Calculated properties

Crystal	System	Theory	Remark	Result
low-cristobalite SiO2 (101) facet terminated by single silanols at 4.9/nm²	Cl atom (in CHCl3MoO2; bonded to Mo; Cl-Mo 2.26 Å) of the adsorbed product of the step O-MoCl4* + HCOOH → O-MoCl3(O2CH)* + HCl (earlier: MoCl5 binds at O-H and loses Cl as HCl), coverage 0.61 per nm²	HSE06 ΔSCF on r²SCAN+rVV10 geometries	not checked against measurements; the product may have lower forms	Cl 2p3/2 core-level shift with respect to H-bound Cl in gaseous HCl -2.02 eV
hydroxylated (0001) surface of α-Al2O3 with a bridging OH density of 15.3 nm⁻²	Cl atom (in Cl2P; bonded to P; accepting an H bond from O; one of 2 alike) of reacted PCl3 (split into Cl2P (on O) and HCl (with H from the slab, with no bond to the surface)), coverage 0.73 per nm²	r²SCAN ΔSCF on r²SCAN+rVV10 geometries	not checked against measurements; other products may be lower	Cl 2p3/2 core-level shift with respect to P-bound Cl in gaseous PCl3 -2.81 eV; Cl 2p3/2 XPS shift due to initial-state effects, relative to P-bound Cl in PCl3 vapor -1.71 eV; screening term in ΔE_B(Cl 2p3/2) relative to P-bound Cl in PCl3(g) -1.10 eV
HfO2(-111) (monoclinic, clean surface)	Cl atom (bonded to 3 Hf of the surface) of the adsorbed product of the step HfCl3* → HfCl2* + Cl* (earlier: HfCl4 dissociates at its bond to Cl), coverage 0.76 per nm²	HSE06 ΔSCF on r²SCAN+rVV10 geometries	not checked against measurements; the product may have lower forms	Cl 2p3/2 core-level shift with respect to Hf-bound Cl in gaseous HfCl4 -2.37 eV
clean amorphous InGaZnO4	Cl atom (bonded to Ti, and to Zn of the surface) of intact adsorbed TiCl4, coverage 0.86 per nm²	r²SCAN ΔSCF on r²SCAN+rVV10 geometries	not checked against measurements; one small patch, and a learned potential made the glass	Cl 2p3/2 core-level shift with respect to Ti-bound Cl in gaseous TiCl4 -1.32 eV; Cl 2p3/2 XPS shift due to initial-state effects, relative to Ti-bound Cl in TiCl4 vapor -0.16 eV; screening term in ΔE_B(Cl 2p3/2) relative to Ti-bound Cl in TiCl4(g) -1.16 eV
Ru(0001) with one hcp-bound O atom per four top-layer Ru atoms (2×2 periodicity)	Cl atom (bonded to B, and to Ru of the surface) of intact adsorbed BCl3, coverage 0.99 per nm²	r²SCAN ΔSCF on r²SCAN+rVV10 geometries	not checked against measurements; at best metastable, as a reacted form is lower	Cl 2p3/2 binding energy shift relative to Cl bonded to B in gas-phase BCl3 (work function of the adsorbate-free surface added) -2.72 eV; Cl 2p3/2 initial-state shift vs. B-bound Cl in BCl3(g), adsorbate-free surface work function added 0.32 eV; Cl 2p3/2 BE shift due to final-state effects, referenced to Cl bound to B in BCl3 vapor (WF of the adsorbate-free surface added to the BE) -3.04 eV